- (001)-oriented anatase TiO2/SiO2 superlattice, 1 cation layers alternating with 1, no applied stress, I-4m2 space group: r²SCAN+rVV10 (remark: not checked against measurements) average Si bond length 1.789 Å, shortest bond distance involving silicon 1.742 Å, effective coordination number of Si 5.9, maximum deviation of silicon from its ideal crystallographic position 0.00 Å, average Ti bond length 1.918 Å, shortest bond distance involving titanium 1.885 Å